First-principles data

formula  symmetry  functional  result  measured
Ni2LaSrAs2  P63/mmc, no. 194  r2SCAN meta-GGA  density 6.48 g/cm³; energy above competing phases 21 meV/atom; cohesive energy 4.50 eV/atom; states at Fermi level 0.33 per eV per atom  -
ZrCo2Si2  I4/mmm  r2SCAN meta-GGA  density 6.63 g/cm³; energy above competing phases -57 meV/atom; cohesive energy 5.64 eV/atom; states at Fermi level 0.41 per eV per atom  -
LaB2O4Cl  P-1, no. 2  r2SCAN meta-GGA  density 3.98 g/cm³; energy above competing phases -7 meV/atom; cohesive energy 6.58 eV/atom  -
lithium cuprate  Immm, no. 71  PBE+D3  density 3.78 g/cm³  density = 3.68 g/cm³ (single crystal, X-ray diffraction)
Th3Bi2  I4/mmm  r2SCAN+rVV10  density 11.41 g/cm³; cohesive energy 5.47 eV/atom; states at Fermi level 0.66 per eV per atom  -
InAl4As5  I-4  r2SCAN+rVV10  density 4.19 g/cm³; energy above competing phases 1 meV/atom; cohesive energy 3.85 eV/atom  -
TcVCl6  P-1, no. 2  r2SCAN+U  density 3.14 g/cm³; energy above competing phases 74 meV/atom  -
Fe3Ti3C  Fd-3m, no. 227  r2SCAN meta-GGA  density 6.01 g/cm³; energy above competing phases 50 meV/atom; cohesive energy 5.51 eV/atom; states at Fermi level 0.65 per eV per atom  -
MnO  F-43m  r2SCAN+U  density 4.45 g/cm³  MnO (manganosite, Fm-3m): density = 5.36 g/cm³ (specific gravity of mineral)
AuNbTa2  P42/mmc, no. 131  r2SCAN meta-GGA  density 15.28 g/cm³; energy above competing phases 37 meV/atom; cohesive energy 6.53 eV/atom; states at Fermi level 1.38 per eV per atom  -
FeMgNaF6  Imma, no. 74  r2SCAN+U  density 2.67 g/cm³; energy above competing phases 50 meV/atom  -
Ga2BeS4  I-4, no. 82  r2SCAN+rVV10  density 3.47 g/cm³; energy above competing phases 5 meV/atom; cohesive energy 4.13 eV/atom  -